First-principles data

1. CoIrP$_{4}$ [#4]: r2SCAN meta-GGA mass per unit volume 7.32 g/cc, energy above the lowest-energy combination of other phases 31 meV atom⁻¹, cohesive energy per atom 4.87 eV atom⁻¹
2. ordered Sr$_{0.5}$Ca$_{0.5}$O$_{2}$ [#5]: r2SCAN meta-GGA mass per unit volume 3.94 g/cc, energy above the lowest-energy combination of other phases 12 meV atom⁻¹, cohesive energy per atom 4.66 eV atom⁻¹
3. Zn$_{3}$AlAsSe$_{3}$ [#20]: r2SCAN meta-GGA mass per unit volume 4.88 g/cc, energy above the lowest-energy combination of other phases 10 meV atom⁻¹, cohesive energy per atom 3.09 eV atom⁻¹
4. HgIn$_{2}$SnS$_{6}$ [#141]: r2SCAN+rVV10 mass per unit volume 5.20 g/cc, energy above the lowest-energy combination of other phases 24 meV atom⁻¹, cohesive energy per atom 3.38 eV atom⁻¹
5. NaTaN$_{2}$ [#33]: r2SCAN+rVV10 mass per unit volume 6.29 g/cc, energy above the lowest-energy combination of other phases 42 meV atom⁻¹, cohesive energy per atom 5.89 eV atom⁻¹
6. Sc$_{15}$N$_{17}$ [#123]: r2SCAN+rVV10 mass per unit volume 4.05 g/cc, energy above the lowest-energy combination of other phases 43 meV atom⁻¹, cohesive energy per atom 6.60 eV atom⁻¹
7. Ti$_{3}$Cr$_{2}$Si$_{3}$ [#12]: r2SCAN meta-GGA mass per unit volume 4.91 g/cc, energy above the lowest-energy combination of other phases 47 meV atom⁻¹, cohesive energy per atom 4.95 eV atom⁻¹, DOS(E$_{F}$) 0.63 per eV per atom
8. TiNi$_{2}$Pd [#123]: r2SCAN meta-GGA mass per unit volume 8.98 g/cc, energy above the lowest-energy combination of other phases 55 meV atom⁻¹, cohesive energy per atom 5.00 eV atom⁻¹, DOS(E$_{F}$) 0.23 per eV per atom